bare diamond(100), with symmetric dimers (2×1), etch step NF3(g) → F (on 1 C) + NF2 (near the surface, with no covalent bond to it) (NF3 breaking its N-F bond), 1.01 nm² cell by RPBE//r2SCAN+rVV10 (remark: not checked against measurements; a structure isn't fully relaxed; its electronic state is in doubt; r2SCAN+rVV10's magnetism here may be an artefact) → product energy relative to the separated reactants -1.40 eV
(100) facet of HfF4, reaction Hf(dmae)3* + F* → Hf vacancy + HfF(dmae)3(g) (dmae = 2-dimethylaminoethoxide) at a top Hf atom (originally bonded to 6 F), 1.52 nm² surface cell by HSE06-D3(BJ)//r2SCAN+rVV10 (remark: not checked against measurements; a state may be metastable) → desorption energy (E_des) of the etch product 4.06 eV
hydroxylated wurtzite ZnO(0001), with 5.6 bridging OH per nm², F atom (bonded to Zn of the surface; accepting an H bond from O) of reacted NF3 (split into NO (with O from the slab, on O) and 3 × F (on Zn)), coverage 0.92 per nm² by r2SCAN ΔSCF on r2SCAN+rVV10 geometries (remark: not checked against measurements; the slab has an unscreened polarization field; other products may be lower) → F 1s core-level shift (CLS) from the line of F bound to N in gas-phase NF3 -7.86 eV, F 1s BE shift, initial-state part (reference: F bonded to N in gas-phase NF3) -5.71 eV, final-state contribution to the F 1s core-level shift relative to F bonded to N in gas-phase NF3 -2.15 eV
a-InZnO (In:Zn = 5:1), O atom (bonded to 4 In; 3.11 Å from the defect) at an O vacancy (charge 0; the missing O was bonded to 3 In and 1 Zn; nearest metals In at 2.0 Å, In at 2.2 Å, In at 2.5 Å, Zn at 3.3 Å and In at 3.5 Å) by DFT-r2SCAN (remark: such values missed their lab check; a learned potential made the glass; it may ionize in a larger cell) → C_Q (e²qQ/h) of ¹⁷O 3.37 MHz, electric field gradient asymmetry parameter 0.39
Zn2SnO4 (P4122) with W replacing 6.25% of the Zn atoms, i.e. 1.5×10²¹ W atoms per cm³, charge-neutral periodic doping, site bonded to 6 oxygen atoms, cell fixed to the undoped r2SCAN lattice, dopant site symmetry 2, no spin-orbit interaction by HSE06 on r2SCAN geometries (remark: this method missed its lab check) → Burstein–Moss shift of the undoped host at the same electron concentration in the rigid-band approximation 1.384 eV, optical mass m_opt of the unperturbed host bands filled to the same electron concentration 0.454 mₑ, unscreened Drude plasma frequency of the pure host with equivalent rigid-band electron doping 2.17 eV
SiH3CH3(ads) → SiH2CH3(ads) + H(ads) on Si-terminated PtSi(011), axes b < a < c, at an Cl precoverage of 6.3 nm⁻², surface cell area 1.58 nm² by rev-vdW-DF2 (remark: this method missed its lab check on clean surfaces' barriers; the surface itself rearranges; it binds differently on the clean surface) → transition-state destabilization relative to the clean surface, both energies referenced to the gas (positive = less stable) 0.27 eV
SiO2(101) surface (α-cristobalite) bearing 4.9 OH/nm² as single silanols, reaction Al-O-H* + Hf(NMe2)4 → Al-O-Hf(NMe2)3* + HNMe2 (next cycle's ligand exchange; following O-H* + AlMe3 → O-AlMe2* + CH4 and then O-AlMe2* + H2O → O-AlMe(OH)* + CH4 and then O-AlMe(OH)* + H2O → O-Al(OH)2* + CH4; the grafted Al is bonded to one O and one OH of the surface), 1.63 nm² surface cell by HSE06-D3(BJ)//r2SCAN+rVV10 (remark: r2SCAN+rVV10 missed its lab check on barriers; a barrierless path may exist; a higher saddle may lie on the way; a lower path may exist; other bonds change too; the path ends above the lowest product, and the step's own rise may be far lower; the starting surface has a lower form) → overall activation energy, largest rise from any state to a later one, with desorption included 1.54 eV
Si–O bond cleavage in SiF3-OSi(OH)F2 (a cluster model of SiO2) by HF in aqueous solution, 1 M etchant, 3 more waters treated explicitly, associative channel by ωB97M-V/SMD//B3LYP-D4 (remark: this method missed its lab check) → Gibbs free energy of the product complex relative to the separated reactants at 25 °C -2.0 kJ/mol
reaction Ru(CH2CHCHCH2)(PhEt)* → Ru(CH2CHCHCH)(PhEt)* + H* on Ru(10-15), PhEt: ethylbenzene by harmonic transition-state theory on optB88-vdW//rev-vdW-DF2 (remark: the same calculation in rev-vdW-DF2 missed its lab check on barriers; an adsorbate's ring lies on the surface, and has nearly left its metal) → log10 of the reverse rate coefficient in s⁻¹ per surface site at 300 °C, for unit coverages of the reacting species -6.1
4H-SiC (P63mc), Al on Si's site next to Mg on Si's site, 4H polytype, charge -1, spin 1, on the hexagonal site of Si and the quasi-cubic site of Si, about Cs symmetry, nucleus: Si with 4 C at 1.85 to 1.89 Å, 3.84 Å from the atom with the most spin, mean of 2 alike by DD-PBE0 on HSE06 geometries → spin-up minus spin-down electron count in the atom's Voronoi cell 0.005 electrons
unsupported (100) nanosheet comprising 6 cationic layers of orthorhombic Pca21-HfO2, polar axis along c, 1×2 supercell, clean surfaces, 1 Ba substituting for Hf in the outermost cation layer, 1 O vacancy, both per 51 Å² supercell by one-shot HSE06 on r2SCAN+rVV10 orbitals and geometries (remark: not checked against measurements; the doped film is only metastable) → E_sol(Ba) per Ba, rocksalt BaO absorbed, monoclinic HfO2 expelled -1.240 eV per Ba
bare Cu(110), Cl atom (in Cl4Mo; bonded to Mo, and to Cu of the surface; one of 2 alike) of the adsorbed product of the step MoCl5 → MoCl4* + Cl*, coverage 0.93 per nm² by r2SCAN ΔSCF on r2SCAN+rVV10 geometries (remark: not checked against measurements; the product may have lower forms) → Cl 2p3/2 binding energy shift relative to Cl bonded to H in gas-phase HCl (work function of the adsorbate-free surface added) -4.40 eV, Cl 2p3/2 BE shift, initial-state part (adsorbate-free surface WF added, reference: Cl bonded to H in gas-phase HCl) -0.37 eV, Cl 2p3/2 BE shift due to final-state effects, referenced to Cl bound to H in HCl vapor (WF of the adsorbate-free surface added to the BE) -4.03 eV
zinc-blende ZnS (F-43m), P on S's site, charge -1, Td symmetry, local vibrational mode: the 2nd highest of 2, mostly of atoms other than the defect's P, in a phonon gap by PBEsol at r2SCAN's lattice (remark: its lab check passed, but had no case like this) → harmonic frequency calculated in the 64-atom host supercell with one k-point 220 cm-1
In on Hf's site near the interface of amorphous HfO2 on amorphous In2O3, 5.4 Å into the amorphous HfO2 from interface 1, at a site bonded to 7 O by DFT-HSE06 (remark: one site in one model; shallow levels aren't counted; includes a wider rearrangement of the stack) → stable charge state at the a-In2O3 VBM 1 e, stable charge state with the Fermi level at the conduction band minimum of a-In2O3 -1 e
RhSi (Pnma), substitutional In on the Rh site (In_Rh) by optB86b-vdW on r2SCAN geometries (remark: not checked against measurements) → heat of solution of indium (references: bulk In and bulk Rh) 2.90 eV
amorphous In-Ga-Zn oxide (In:Ga:Zn = 2:3:1), metal atom (of those within 4 Å) whose 1s level changes most at interstitial H (charge +1) by r2SCAN ΔSCF (remark: not checked against measurements; a learned potential made the glass; some sites include a lasting rearrangement of the glass) → site-to-site variation (1σ) in the Ga 2p core-level shift across the 20 sites where the atom in question is Ga 0.24 eV